With hybrid DFT (HSE06), we obtain for Pt2IrRh (F222) a calculated energy band gap of 0.0 eV. Calculations on a neutral Hg vacancy (site 1 of 2) in Hg3Zn4S7 (I-4m2) (28-atom cell, from the pure elements) with SOGGA (remark: doubtful: it includes the strain energy of another functional's geometry) yield a formation energy E_f of 2.9 eV. With SevenNet-l3i5 (machine-learned potential), we obtain for the Sn4Ag3 (001) surface (C2/m) (5.5 Å film) an E_surf of 0.4 J/m^2. Calculations on Cr substituting for Mn in LiCu3MnSe4 (P-43m) (1 in 4) with DFT (r2SCAN) yield an energy of substitution of 0.2 eV. With DFT (r2SCAN), we obtain for Ga replacing Si (GaSi) in Hf3Si2 (P4/mbm) (1 in 12) a lattice parameter a of 7.027 Å, a c lattice constant of 3.647 Å, an average distance from the impurity site to the 9 nearest atoms of 2.762 Å and a ΔV_atom/V_atom of 0.381 %. With DFT (PBEsol), we obtain for C substituting for N in Na5MoNO4 (Cmcm) (1 in 4) a total spin moment per cell of 1 Bohr magnetons. With DFT (r2SCAN), we obtain for Tl replacing Cd (TlCd) in chalcopyrite CdSiAs2 (1 in 8) an energy of substitution of 1.3 eV. With PET-OMat-S (machine-learned potential), we obtain for MnTi2Zr (P4/mmm) a bulk modulus B_0 of 117 GPa. With DFT-LDA, we obtain for Pt replacing Sn (PtSn) in SnCu3 (P63/mmc) (1 in 6) a density of states N(E) averaged over approximately E_F ± 0.4 eV of 0.313 states/eV per atom. Calculations on the RhIrW2 (100) surface (I4/mmm) (3.9 Å film) with rMS-RPBEl yield an E_vac − E_F of 4.4 eV. Calculations on InCuCoSb (Pmn21) with PBEsol+DMFT yield a highest long-lived on-site d-electron moment in the paramagnetic (PM) phase of 0.300 Bohr magnetons, a highest instantaneous on-site magnetic moment of the d electrons of 1.407 Bohr magnetons and a ratio of the quasiparticle effective mass to the band mass of 1.457. Calculations on a neutral Br vacancy (site 1 of 2) in NaSr2InBr6 (R3) (30-atom cell) with MS2 yield a total spin moment per cell of 1 Bohr magnetons and a largest local spin magnetic moment μ_spin of 0.174 Bohr magnetons. With DFT (r2SCAN), we obtain for the ZnAuY2 (110) surface (Fm-3m) (7.5 Å film) an E_surf of 1.1 J/m^2. Calculations on Ni substituting for Au in HfAuAg (P4/nmm) (1 in 8) with r2SCAN+rVV10 yield an energy of substitution of 0.8 eV. Calculations on the (100) surface of HfCo2B2 (I4/mmm) (6.8 Å film) with DFT-LDA (remark: doubtful: it includes the strain energy of another functional's geometry) yield an E_surf of 3.7 J/m^2. Calculations on Y2MgTe4 (C2/m) with DFT (PBEsol) yield a lowest Γ-point phonon frequency excluding acoustic modes (imaginary reported as negative) of 61.49 cm^-1.